Computed values

Q: What does DFT-r2SCAN give for Ba2Lu2O5 (Ima2) (+1.5% biaxial strain in the (100) plane)?
A: The volume is 18.2 Å³/atom.

Task: estimate the DFT-HSE06 result for tetragonal tungsten trioxide (No. 129) (+2.25% [100]/[001] shear strain) (remark: doubtful).
Answer: hole mass (harmonic mean over directions) 1.532 m_e

Q: What does r²SCAN+D3(BJ) give for triclinic HgGaBr₄ (mercury gallium bromide) (No. 2) (ε_biax = +3% in the (001) plane)?
A: The energy relative to the unstrained cell is 2.952 meV/atom and the mean in-plane stress, positive in tension is 0.507 GPa.

Q: What does DFT-HSE06 give for rhombohedral intermetallic Mn₃Fe₂Co₂ (No. 160) (ε_biax = +0.5% in the (0001) plane)?
A: The computed band gap is 0.00 eV.

Task: estimate the DFT (LDA) result for tetragonal intermetallic Rh₂CoBi (No. 139) (120° spin-spiral state).
Answer: density of states within about 0.4 eV of the Fermi level 1.118 states/eV per atom, largest spin moment on one atom 1.480 μB and energy relative to the parallel start 64.18 meV per Co atom

Q: What does DFT-HSE06 give for rhombohedral cadmium sulfide (CdS) (No. 160)?
A: The computed smallest direct gap is 2.173 eV.
In the lab, CdS (greenockite, P63mc) shows a band gap of 2.4 eV.

Q: What does PET-OMat-S (machine-learned potential) give for tetragonal intermetallic Cu₄NiAl₅ (No. 123)?
A: The lowest optical phonon at the zone centre (negative if imaginary) is 71.79 cm⁻¹.

Task: estimate the DFT-HSE06 result for trigonal Nb₂AgTe₄ (niobium silver telluride) (No. 156).
Answer: computed band gap 0.00 eV

Task: estimate the DFT-PBEsol result for orthorhombic TiNb₃B₄ (titanium niobium boride) (No. 25).
Answer: lowest optical phonon at the zone centre (negative if imaginary) 161.6 cm⁻¹

Task: estimate the MACE-MPA-0 (machine-learned potential) result for rhombohedral CoNi₂Si₄ (cobalt nickel silicide) (No. 166).
Answer: shear modulus (Hill average) 29.92 GPa, Young's modulus (Hill average) 84.11 GPa, elastic constant C11 165.6 GPa, elastic constant C12 147.7 GPa, elastic constant C13 107.5 GPa and elastic constant C33 299.7 GPa

Q: What does DFT-r2SCAN give for monoclinic RbLiCuAs (rubidium lithium copper arsenide) (No. 11)?
A: The volume is 25.5 Å³/atom.

Task: estimate the DFT-PBEsol result for hexagonal neptunium triiodide (NpI₃) (No. 176) (remark: not the ground state).
Answer: largest spin moment on one atom 3.868 μB, shear modulus (Hill average) 14.17 GPa, Young's modulus (Hill average) 36.27 GPa, elastic constant C11 40.39 GPa, elastic constant C12 13.86 GPa and elastic constant C13 25.78 GPa

Task: estimate the revPBE0 result for Al4InP2Sb3 (Imm2) (+0.75% uniaxial strain along [001]).
Answer: computed band gap 2.16 eV

Q: What does DFT-HSE06 give for half-Heusler TiNiGe (No. 216) ([111] axis strained uniaxially by +0.8%)?
A: The mean electron mass is 0.64 m_e.

Task: estimate the LDA+U result for orthorhombic Sr₂CdF₆ (strontium cadmium fluoride) (No. 64).
Answer: computed band gap 4.38 eV

Task: estimate the PET-OMat-S (machine-learned potential) result for tetragonal intermetallic MnFeCo₃Ni₃ (No. 99) (ε_biax = +1.2% in the (001) plane).
Answer: energy relative to the unstrained cell 1.759 meV/atom and mean in-plane stress, positive in tension 2.052 GPa